r²SCAN run on Sr3Mo2Al3 in P4/nmm (remark: the magnetic order is undecided) finished: magnetic moment = 0.04 μB/atom
r²SCAN run on CInLu3 in Pm-3m finished: magnetic moment = 0.00 μB/atom
r2SCAN+U run on Ni2O5Y2 in Pnma finished: magnetic moment = 0.00 μB/atom
r²SCAN run on B6MnZr2 in Pbam finished: magnetic moment = 0.00 μB/atom
r²SCAN run on GaN3Zn3 in C2/c finished: magnetic moment = 0.00 μB/atom
r²SCAN run on Sr3PtN2S2 in Pm finished: magnetic moment = 0.00 μB/atom
GGA-PBEsol run on CoLaPt4 in P6/mmm finished: magnetic moment = 0.00 μB/atom
r²SCAN run on CoSiTh in I4_1md finished: magnetic moment = 0.25 μB/atom
r2SCAN+rVV10 run on S5Sn3 in Cc finished: magnetic moment = 0.00 μB/atom
r²SCAN run on NO2Ta2 in P-6 finished: magnetic moment = 0.00 μB/atom
r²SCAN run on CFe2N in P-42m finished: magnetic moment = 0.00 μB/atom
r²SCAN run on CoSi2Ta in Cmce finished: magnetic moment = 0.00 μB/atom
r²SCAN run on MgRu in P4/mmm (remark: the magnetic order is undecided) finished: magnetic moment = 0.00 μB/atom
r2SCAN+U run on In2MoO5 in P2_1/c (remark: the magnetic order is undecided) finished: magnetic moment = 0.25 μB/atom
r²SCAN run on As4K4Ti2Zn in P-42m (remark: the magnetic order is undecided) finished: magnetic moment = 0.18 μB/atom
r2SCAN+U+rVV10 run on BiNi2O6Ti in C2 finished: magnetic moment = 0.00 μB/atom